Formula	Symmetry	System	experimental value	Functional	Remark	Result
Hf2 O8 Si1 Zr1	I4̄m2, No. 119	-	-	r²SCAN	-	electron band mass 0.61 m0
Ge1 Si1 V1 Zr1	Pmm2, No. 25	+2.4% biaxial strain in the (001) plane, other dimensions held	-	MACE-MPA-0 (machine-learned potential)	doubtful: it relaxed to a cell whose proportions differ from the given one's by over 8%	ΔE vs. the undeformed cell 16.81 meV/atom; average in-plane stress (σxx + σyy)/2 (tensile > 0) 6.373 GPa
F3 In1	Pm3̄m, No. 221	-3% biaxial strain in the (110) plane	-	PBE	doubtful	hole conductivity effective mass (directional harmonic mean) 2.774 m0; ΔE vs. the undeformed cell 16.01 meV/atom
Ga1 N8 Y7	P6̄m2, No. 187	-	-	PBEsol	-	cell volume per atom 16.2 Å³ per atom
ordered Cd₀.₅Hg₀.₅Br₂	P4̄m2, No. 115	+1% biaxial strain in the (001) plane	-	PBE+D3(BJ)	-	cell volume per atom 33.2 Å³ per atom
Zn2SSe	P-4m2	+2% biaxial strain in the (001) plane	-	HSE06@PBE	-	theoretical energy band gap 2.40 eV
Al4 Co1	I4/m, No. 87	-0.8% uniaxial strain along [001]	-	EAM (force field)	-	ΔE vs. the undeformed cell 0.273 meV/atom; uniaxial stress σ (positive in tension) -0.698 GPa
4H-SiC	-	-2% uniaxial strain along [11-20]	-	PBEsol	-	ΔE vs. the undeformed cell 6.674 meV/atom; uniaxial stress σ (positive in tension) -9.770 GPa
Ge1 Ni1 Ru3 Si3	Pm, No. 6	-	-	optB88-vdW	-	cell volume per atom 13.9 Å³ per atom
O2 Ru1	I4₁/amd, No. 141	-	-	LAK	doubtful: it includes the strain energy of another functional's geometry	E − E_rutile 207.6 meV/atom
rock-salt NbN	-	-	NbN (phase not stated): formation enthalpy -1.232 eV/atom (298 K)	TPSS	doubtful: the pseudopotential, basis or grid may have caused an error	formation enthalpy -0.91 eV atom⁻¹
Ge1 Mg1 N2	P3m1, No. 156	-	-	PET-OMat-S (machine-learned potential)	-	cell volume per atom 12.3 Å³ per atom
ordered Hf₀.₂₅Ti₀.₇₅Si	Pmn2₁, No. 31	-1% biaxial strain in the (001) plane	-	PW91	doubtful: the average over energy may be far from the value at the Fermi level itself, and can even change the other way	mean density of states in a window of roughly ±0.4 eV centred on EF 0.386 states/eV per atom
Zr3TiO8	R-3m	-	-	rigid-ion Morse (force field)	-	cell volume per atom 10.8 Å³ per atom
O6 Pb1 Sr2 Ti1	P4mm, No. 99	+0.5% uniaxial strain along [100]	-	PET-MAD-S 1.6 (machine-learned potential)	-	cell volume per atom 13.9 Å³ per atom
ordered Al₀.₅In₁.₅O₃	R3, No. 146	-	-	MACE-MPA-0 (machine-learned potential)	-	formation enthalpy -2.04 eV atom⁻¹
TiTa	P-3m1	-	-	PBE	-	formation enthalpy 0.16 eV atom⁻¹
TiCoCu2	P4mm	+1.5% biaxial strain in the (001) plane, other dimensions held	-	PBE	doubtful	average in-plane stress (σxx + σyy)/2 (tensile > 0) 5.159 GPa
Cu2PbO2	C2/c	-	-	revPBE+D3(BJ)	doubtful	hole conductivity effective mass (directional harmonic mean) 1.758 m0
SnGe	F-43m	-	-	PBEsol	-	cell volume per atom 28.6 Å³ per atom
ordered W₀.₅Mo₀.₅C	R3̄m, No. 166	-	-	PBEsol	-	formation enthalpy 0.14 eV atom⁻¹
ZrTiSi2	Pmc21	+2% uniaxial strain along [001], other dimensions held	-	PBE	-	theoretical energy band gap 0.00 eV
rutile TiO₂	P4₂/mnm, No. 136	-1.5% biaxial strain in the (100) plane	unstrained TiO2 (rutile, P42/mnm): highest zone-centre phonon 826 cm⁻¹ (single crystal, B2g mode)	LDA	without LO-TO splitting	maximum zone-center phonon frequency (no LO-TO splitting) 826 cm⁻¹
Ni3 Sn1	Pmmn, No. 59	-	Ni3 Sn1 (P63/mmc): formation enthalpy -97.3 kJ/mol (298 K)	LDA	doubtful: it includes the strain energy of another functional's geometry	formation enthalpy -0.21 eV atom⁻¹